DFT results

Q: What does PBEsol give for Pca2₁ Hf0.5Zr0.5O2 with 3.12% Ca on cation sites, compensated by vacancies on 1.56% of O sites ((111)-oriented film at +3% epitaxial strain, biaxial, one Zr16Hf15CaO63 special quasirandom structure, uniform switching through the Pbcm phase, oxygen ions passing through the cation planes) (remark: not checked against measurements)?
A: The activation barrier for ferroelectric switching is 159.1 meV per formula unit, the relative energy of the reversed state (initial state = 0, dopants not redistributed) is -3.2 meV per formula unit and the switched charge density along c divided by two (Ps) is 73.6 μC cm⁻².

Q: What does PBEsol give for o-HfO2 (Pca2₁, polar) with 1.56% of O sites vacant and uncompensated ((001) film at -2% biaxial strain, Hf32O63 cell, uniform polarization reversal with the polar and spacer layers swapping roles) (remark: not checked against measurements)?
A: The activation barrier for ferroelectric switching is 80.0 meV per formula unit, the relative energy of the reversed state (initial state = 0, dopants not redistributed) is 5.9 meV per formula unit and the switched charge density along c divided by two (Ps) is 60.8 μC cm⁻².

Q: What does r2SCAN give for Hf0.5Zr0.5O2 (polar orthorhombic, Pca2_1) co-doped with Gd on 6.25% and Sc on 6.25% of cation sites, with charge-compensating vacancies on 3.12% of the O sublattice (σ = 0, one Hf14Zr14Gd2Sc2O62 SQS supercell, coherent polarization reversal with polar/spacer layer exchange) (remark: not checked against measurements; the polar phase is strongly distorted)?
A: The activation barrier for ferroelectric switching is 36.4 meV per formula unit, the relative energy of the reversed state (initial state = 0, dopants not redistributed) is 32.5 meV per formula unit and the switched charge density along c divided by two (Ps) is 33.7 μC cm⁻².

Task: estimate the LDA result for Pca2₁ HfO2 with 6.25% Pb on cation sites, compensated by vacancies on 3.12% of O sites (σ = 0, one Hf30Pb2O62 SQS supercell, coherent polarization reversal with polar/spacer layer exchange) (remark: not checked against measurements).
Answer: activation barrier for ferroelectric switching 79.7 meV per formula unit, relative energy of the reversed state (initial state = 0, dopants not redistributed) 59.8 meV per formula unit and switched charge density along c divided by two (Ps) 50.7 μC cm⁻²

Q: What does HSE06 on r2SCAN+rVV10 geometries give for polar orthorhombic (Pca21) Hf0.5Zr0.5O2 with C on 3.12% of the cation sites (stress-free, one Zr16Hf15CO64 SQS, homogeneous ferroelectric reversal, oxygen shifting across the cation planes via the Pbcm phase) (remark: not checked against measurements)?
A: The activation barrier for ferroelectric switching is 238.9 meV per formula unit.

Task: estimate the r2SCAN+rVV10 result for Al0.83Sc0.17N (wurtzite), Y content 12.5% of cation sites (σ = 0, Al34Sc8Y6N48 SQS (one configuration), homogeneous P reversal, wurtzite → h-BN-like → inverted wurtzite) (remark: not checked against measurements).
Answer: activation barrier for ferroelectric switching 143.2 meV per formula unit and relative energy of the reversed state (initial state = 0, dopants not redistributed) -0.5 meV per formula unit

Q: What does PBEsol give for wurtzite GaN alloyed with Zn and Ti at 4.17% and 4.17% of the cation sites, respectively (σ = 0, Ga44Zn2Ti2N48 SQS (one configuration), homogeneous P reversal, wurtzite → h-BN-like → inverted wurtzite) (remark: not checked against measurements)?
A: The activation barrier for ferroelectric switching is 414.3 meV per formula unit, the relative energy of the reversed state (initial state = 0, dopants not redistributed) is 0.7 meV per formula unit and the switched charge density along c divided by two (Ps) is 133.0 μC cm⁻².

Q: What does LDA give for wurtzite-structure AlN with 6.25% cation-site occupancy by silicon and 2.08% charge-compensating metal-site vacancies (σ = 0, Al44Si3N48 SQS (one configuration), homogeneous P reversal, wurtzite → h-BN-like → inverted wurtzite) (remark: not checked against measurements)?
A: The activation barrier for ferroelectric switching is 184.9 meV per formula unit, the relative energy of the reversed state (initial state = 0, dopants not redistributed) is -0.2 meV per formula unit and the switched charge density along c divided by two (Ps) is 137.7 μC cm⁻².

Task: estimate the HSE06 on r2SCAN+rVV10 geometries result for Pca2₁ ZrO2 with 6.25% Co on cation sites, compensated by vacancies on 3.12% of O sites (σ = 0, one Zr30Co2O62 SQS supercell, coherent polarization reversal with polar/spacer layer exchange) (remark: not checked against measurements).
Answer: activation barrier for ferroelectric switching 45.6 meV per formula unit

Q: What does LDA give for Pca2₁ Hf0.5Zr0.5O2 with 6.25% Zn on cation sites, compensated by vacancies on 3.12% of O sites (σ = 0, one Hf15Zr15Zn2O62 SQS supercell, coherent polarization reversal with polar/spacer layer exchange) (remark: not checked against measurements)?
A: The activation barrier for ferroelectric switching is 48.6 meV per formula unit, the relative energy of the reversed state (initial state = 0, dopants not redistributed) is 42.4 meV per formula unit and the switched charge density along c divided by two (Ps) is 47.0 μC cm⁻².

Q: What does LDA give for polar orthorhombic (Pca2_1) HfO2, Ca on 3.12% of cation sites, compensating O vacancies on 1.56% of O sites, uncompensated O vacancies on 1.56% of O sites (σ = 0, one Hf31CaO62 SQS supercell, coherent polarization reversal with polar/spacer layer exchange) (remark: not checked against measurements)?
A: The activation barrier for ferroelectric switching is 66.4 meV per formula unit, the relative energy of the reversed state (initial state = 0, dopants not redistributed) is 19.5 meV per formula unit and the switched charge density along c divided by two (Ps) is 56.0 μC cm⁻².

Task: estimate the PBEsol result for the polar orthorhombic Pca2_1 phase of ZrO2 with 12.5% of its cations replaced by La plane by plane in adjacent planes normal to its a axis and 3.12% of its O sites vacant for charge compensation (homogeneous switching, Pca2_1 → Pbcm → Pca2_1 with O crossing the cation planes, stress-free Zr28La4O62 cell) (remark: not checked against measurements; a more distorted form of the stress-free polar phase is lower; includes an atom's hop to another site).
Answer: activation barrier for ferroelectric switching 165.7 meV per formula unit, relative energy of the reversed state (initial state = 0, dopants not redistributed) 33.0 meV per formula unit and switched charge density along c divided by two (Ps) 69.2 μC cm⁻²